- Cd6SSe2Te3 [P-4m2], neutral Se vacancy, 24-atom cell, from the pure elements: mBEEF (remark: doubtful: it includes the strain energy of another functional's geometry) E_form 2.41 eV
- zirconium tantalum carbide ZrTaC2 [Pmmn], (010) facet, film thickness 4.6 Å: r²SCAN+rVV10 density of states N(E) averaged over approximately EF ± 0.2 eV 0.382 states/eV per atom
- CsSr2O6I [R3]: r2SCAN c44 20.35 GPa, Poisson's ratio (Hill) 0.348, longitudinal sound velocity vl (polycrystalline) 4.365 km s⁻¹, vt (polycrystal) 2.110 km s⁻¹, θD from the mean sound velocity 269.1 K
- Be2SnPbPAs3 [P1]: PBEsol average volume per atom 21.8 Å3/atom
- Nb4Au intermetallic [C2/m], (001) facet, film thickness 10.8 Å: r2SCAN WF 3.69 eV
- Pt3CuAl2 intermetallic [P4/mmm]: PBEsol density of states N(E) averaged over approximately EF ± 0.4 eV 0.309 states/eV per atom
- Mg3Y3PtPd2 intermetallic [P31m], Mg-site Ag (Ag_Mg), 1 in every 9 substituted: r2SCAN ΔE_sub 0.21 eV
- SrPSe3 [P21/c], (110) surface, 9.2 Å film: HSE12 (remark: doubtful: the gap is so narrow that the bands may be crossed or inverted) calculated minimum vertical band gap 0.096 eV
- Rb2HgGeSe4, (001)-cut slab, slab thickness of about 14 Å, indexed in the ordered cell, Se atoms nearest the surface replaced with Te: HSEsol (remark: doubtful: the cells may differ in a second way, such as a distortion that only some of them made, so their differences needn't come from the stated change) E_vac − E_CBM 3.51 eV
- Y3RhGa3Sn2 intermetallic [P-62m], (10-10) facet, film thickness 18.6 Å: HSE06 calculated band gap 0.00 eV
- hafnium palladium hydride Hf2PdH2 [I4/mmm], (101) facet, film thickness 9.2 Å: HSE06 WF 3.64 eV
- gallium aluminum nitride GaAl2N3, (010)-cut slab, ~14 Å thick ({110} of the parent cubic lattice): AM05 IP 5.67 eV
- Zn7HgSe2Te4S2 [P1]: PBEsol enthalpy of formation -0.47 eV atom⁻¹
- HfZrN2O (100) surface [I4mm], film thickness 6.0 Å: MACE-MPA-0 (machine-learned potential) surface energy γ 1.14 J m⁻²
- Y2RhZn6 [P-3m1]: r2SCAN calculated band gap 0.00 eV
- iridium tin selenide IrSnSe [P21/c], (001) facet, film thickness 8.9 Å: optB86b-vdW WF 4.89 eV